{"formula": "tetragonal MgNiAu2", "sg": "#119", "xc": "r²SCAN", "Mg–Au nearest-neighbor distance [Å]": 2.76, "Ni–Au nearest-neighbor distance [Å]": 2.76}
{"formula": "monoclinic Ba4PdIn", "sg": "#11", "xc": "r²SCAN", "Vzz at the Pd nucleus [×10²¹ V/m²]": -4.12, "electric field gradient asymmetry η at the palladium nucleus": 0.69, "magnitude of CQ(Pd) [MHz]": 65.8, "highest nuclear quadrupole resonance frequency of palladium [MHz]": 18.3, "Vzz at the In nucleus [×10²¹ V/m²]": -4.77, "electric field gradient asymmetry η at the indium nucleus": 0.12}
{"formula": "NaZn4Sb3", "sg": "P63/mmc", "xc": "r²SCAN", "total solar absorptance of an opaque surface [%]": 60, "daylight transmittance of a 10 nm film [%]": 31, "spectral extent of optical hyperbolicity [eV]": 0.00, "mean imaginary part of the interband dielectric function from 800 to 2500 nm": 2.4}
{"formula": "orthorhombic V2Co3Ni3", "sg": "#47", "xc": "r²SCAN", "volume-normalised absorption cross-section of a small spherical particle in water over 400–700 nm [μm²/μm³]": 7.5, "volume-normalised absorption cross-section of a small spherical particle in water over 700–1350 nm [μm²/μm³]": 2.3}
{"formula": "trigonal LaYPt2Ga2", "sg": "#164", "xc": "r²SCAN", "⟨V_Bader⟩(La) [Å3]": 22.0, "⟨V_Bader⟩(Y) [Å3]": 14.3, "⟨V_Bader⟩(Pt) [Å3]": 27.9, "⟨V_Bader⟩(Ga) [Å3]": 17.6}
{"formula": "monoclinic C5H12F5N2P", "sg": "#9", "xc": "r²SCAN+rVV10", "C 2p orbital occupancy per atom": 3.0, "mean energy of the filled carbon 2p states measured from the valence band edge [eV]": -5.04, "H 1s orbital occupancy per atom": 0.7, "mean energy of the filled hydrogen 1s states measured from the valence band edge [eV]": -5.11, "P 3p orbital occupancy per atom": 1.0, "mean energy of the filled phosphorus 3p states measured from the valence band edge [eV]": -7.88}
{"formula": "orthorhombic Ni4B3", "xc": "r²SCAN", "orbital-resolved DOS at EF for Ni 3d (eV⁻¹ per Ni atom)": 0.47, "orbital-resolved DOS at EF for B 2p (eV⁻¹ per B atom)": 0.22}
{"formula": "trigonal potassium hexacyanoplatinate(IV) (K2Pt(CN)6)", "sg": "#162", "xc": "r²SCAN", "Vzz at the N nucleus [×10²¹ V/m²]": -7.62, "electric field gradient asymmetry η at the nitrogen nucleus": 0.00, "magnitude of CQ(N) [MHz]": 3.77, "highest nuclear quadrupole resonance frequency of nitrogen [MHz]": 2.83}
{"formula": "triclinic C12H13CuN3O8", "sg": "#2", "xc": "r²SCAN+rVV10", "electron DOS mass mde [m₀]": 15, "effective DOS Nc (T = 300 K) [cm^-3]": 1.4e+21, "energy separation to the next conduction band of the same spin [eV]": 0.47, "hole DOS effective mass [m₀]": 15, "valence band effective density of states Nv at 300 K [cm^-3]": 1.4e+21, "valence-band separation Ev1 − Ev2 within the VBM spin channel [eV]": 0.22}
{"formula": "orthorhombic K2P3", "sg": "#70", "xc": "r²SCAN+rVV10", "electron DOS mass mde [m₀]": 1.7, "effective DOS Nc (T = 300 K) [cm^-3]": 5.6e+19, "CB1–CB2 separation [eV]": 0.00, "effective hole mass [m₀]": 2.8, "hole DOS effective mass [m₀]": 3.7, "valence band effective density of states Nv at 300 K [cm^-3]": 1.8e+20}
{"formula": "triclinic LiBiCuO3", "sg": "#2", "xc": "HSE06", "maximum absolute local magnetic moment on Cu (atomic-sphere integration) [Bohr magnetons]": 0.70}
{"formula": "orthorhombic K2Mn(SO4)F3", "sg": "#60", "xc": "r²SCAN+U", "magnitude of CQ(Mn) [MHz]": 46.2, "highest nuclear quadrupole resonance frequency of manganese [MHz]": 12.7, "Vzz at the S nucleus [×10²¹ V/m²]": -3.17, "electric field gradient asymmetry η at the sulfur nucleus": 1, "magnitude of CQ(S) [MHz]": 5.32, "highest nuclear quadrupole resonance frequency of sulfur [MHz]": 3.07}
{"formula": "tetragonal Ca2Au4ZnAl3", "sg": "#115", "xc": "r²SCAN", "product of resistivity and electron mean free path along the least favourable axis [×10⁻¹⁶ Ω m²]": 18.5}
{"formula": "C9H16DyNaO9", "sg": "P-1", "xc": "r²SCAN+rVV10", "C44 [GPa]": 6.3, "C55 [GPa]": 7.4, "C66 [GPa]": 12.0, "C14 [GPa]": 1.1, "C15 [GPa]": -2.6, "C16 [GPa]": 1.7}
{"formula": "Y4SbTe3", "sg": "Cmmm", "xc": "r²SCAN+rVV10", "shear modulus of elasticity [GPa]": 32.2, "E-modulus [GPa]": 83.2, "Poisson's ratio (μ)": 0.29, "D_calc [g/cm3]": 6.13, "bulk modulus [GPa]": 66.3, "A^U": 3.2}
{"formula": "La2Pt4Ga3Ge", "sg": "P-4m2", "xc": "r²SCAN", "CIE 1976 lightness": 76, "redness (a*)": 6, "CIE 1976 b* coordinate": 3, "CIELAB chroma C*": 7}
{"formula": "orthorhombic CaLaNi", "sg": "#63", "xc": "r²SCAN", "C11 [GPa]": 61.3, "C12 [GPa]": 17.2, "C13 [GPa]": 33.5, "C22 [GPa]": 34.7, "C23 [GPa]": 25.6, "C33 [GPa]": 44.4}
{"formula": "orthorhombic Na2AgPbF8", "sg": "#65", "xc": "HSE06", "calculated band gap [eV]": 3.0}
{"formula": "monoclinic CuMgF5", "sg": "#14", "xc": "r²SCAN", "mean Bader charge on copper atoms [e]": 1.80, "mean Bader charge on magnesium atoms [e]": 1.81, "mean Bader charge on fluorine atoms [e]": -0.72}
{"formula": "rhombohedral YFeCo2", "sg": "#166", "xc": "r²SCAN", "Y 4d orbital occupancy per atom": 2.3, "normalized first moment of the occupied Y 4d projected density of states about EF [eV]": -2.39, "Fe 3d orbital occupancy per atom": 6.7, "normalized first moment of the occupied Fe 3d projected density of states about EF [eV]": -2.84, "Co 3d orbital occupancy per atom": 7.8, "normalized first moment of the occupied Co 3d projected density of states about EF [eV]": -2.31}
{"formula": "rhombohedral BaMgAg2", "sg": "#166", "xc": "r²SCAN", "ε″ (interband, 0.5 eV)": 38, "ε″ (interband, 0.75 eV)": 30, "ε″ (interband, 1 eV)": 26, "ε″ (interband, 1.25 eV)": 18, "ε″ (interband, 1.5 eV)": 15, "ε″ (interband, 2 eV)": 6.2}
{"formula": "trigonal KLaMo2O8", "sg": "#164", "xc": "r²SCAN shifted to the HSE06 gap", "static index of refraction (electronic only)": 1.79, "ion-clamped dielectric constant": 3.21, "index of refraction at 589 nm": 1.83, "static electronic birefringence": 0.051, "Δn at 589 nm": 0.052, "V-number": 30}
{"formula": "tetragonal CaLa4N4", "sg": "#87", "xc": "r²SCAN", "free-carrier plasma frequency [eV]": 2.53, "root mean square (RMS) electron velocity on the Fermi surface [×10⁵ m/s]": 4.35, "bulk resistivity × electron mean free path [×10⁻¹⁶ Ω m²]": 34.5, "lowest Drude plasma frequency [eV]": 2.25, "max. plasma freq. [eV]": 3.01, "resistivity scaling figure of merit ρλ for the best axis [×10⁻¹⁶ Ω m²]": 25.5}
{"formula": "hexagonal TiRh3Ge2", "sg": "#194", "xc": "r²SCAN", "volume-normalised absorption cross-section of a small spherical particle in water over 400–700 nm [μm²/μm³]": 8.5, "volume-normalised absorption cross-section of a small spherical particle in water over 700–1350 nm [μm²/μm³]": 4.2}